Simulation summary

- TiSTe (P-3m1): hybrid DFT (HSE06) density of states within about 0.2 eV of the Fermi level 0.363 states/eV per atom